Simulation summary

Within r²SCAN+D3(BJ), a substitutional aluminum impurity at the gallium site (Al$_{Ga}$) in 2H-GaS (1 in 16) is found to have a substitution energy E$_{sub}$ of -0.53 eV.
A substitutional gadolinium impurity at the lanthanum site (Gd$_{La}$) in La$_3$Pt$_2$In$_3$ (space group P$\bar{6}$2m) (1 in 9) was studied in PET-OMat-S (machine-learned potential), where its substitution energy E$_{sub}$ equals 0.05 eV.
Within DFT-r2SCAN, Hf substituting for Nb in Nb2Mo2C3 (space group C2/m) (1 in 8) is found to have a substitution energy E$_{sub}$ of -0.94 eV.
Within DFT-PBEsol, a substitutional iron impurity at the tantalum site (Fe$_{Ta}$) in TaSi$_2$ (space group P3$_1$12) (1 in 9) is found to have a substitution energy E$_{sub}$ of 1.56 eV.
Within DFT (LDA), a substitutional oxygen impurity at the selenium site (O$_{Se}$) in stannite-type Cu$_2$CdSnSe$_4$ (1 in 16) (remark: doubtful: it includes the strain energy of another functional's geometry) is found to have a substitution energy E$_{sub}$ of -0.69 eV.
A substitutional gold impurity at the cadmium site (Au$_{Cd}$) in RaCd$_2$Sb$_2$ (space group P$\bar{3}$m1) (1 in 12) was studied in DFT-r2SCAN, where its substitution energy E$_{sub}$ equals 0.67 eV.
A substitutional copper impurity at the gold site (Cu$_{Au}$) in Zr$_3$Au$_2$Al (space group Fd$\bar{3}$m) (1 in 8) was studied in r²SCAN+D3(BJ), where its substitution energy E$_{sub}$ equals 0.70 eV.
Within r²SCAN+SOC, a substitutional tin impurity at the indium site (Sn$_{In}$) in ordered YSc$_{0.5}$In$_{0.5}$N$_2$ (space group C2/m) (1 in 4) is found to have a substitution energy E$_{sub}$ of 1.23 eV.
Within DFT-PBEsol, a substitutional tin impurity at the vanadium site (Sn$_{V}$) in Sc$_2$VAlO$_6$ (space group R3) (1 in 4) is found to have a substitution energy E$_{sub}$ of 2.58 eV.
A substitutional chlorine impurity at the sulfur site (Cl$_{S}$) (site 1 of 3) in ordered GeS$_{0.5}$Se$_{0.5}$ (space group P3m1) (1 in 12) was studied in DFT-HSE06 (remark: doubtful: it includes the strain energy of another functional's geometry), where its substitution energy E$_{sub}$ equals 0.44 eV.
Ge substituting for Al in SrNi3Al2 (space group P6/mmm) (1 in 12) was studied in PET-OMat-S (machine-learned potential), where its substitution energy E$_{sub}$ equals -0.07 eV.
Within DFT-HSE06, In substituting for Ga in wurtzite GaAs (space group P63mc) (1 in 18) (remark: doubtful: it includes the strain energy of another functional's geometry) is found to have a substitution energy E$_{sub}$ of 0.35 eV.
Within DFT-PBEsol, Bi substituting for Co in Li2CoSnS4 (space group Pc) (1 in 4) is found to have a substitution energy E$_{sub}$ of 0.38 eV.
Within DFT-HSE06, Zn substituting for Al in YAlGeO5 (space group Pbam) (1 in 4) (remark: doubtful: it includes the strain energy of another functional's geometry) is found to have a substitution energy E$_{sub}$ of 6.82 eV.
A substitutional germanium impurity at the phosphorus site (Ge$_{P}$) (next to 4 Ga) in ordered In$_{0.25}$Ga$_{0.75}$P (space group Amm2) (1 in 16) was studied in MACE-MPA-0 (machine-learned potential), where its substitution energy E$_{sub}$ equals 0.69 eV.
A substitutional mercury impurity at the indium site (Hg$_{In}$) in Mg$_9$AgIn$_2$ (space group P4/mmm) (1 in 8) was studied in DFT-HSE06, where its substitution energy E$_{sub}$ equals -0.16 eV.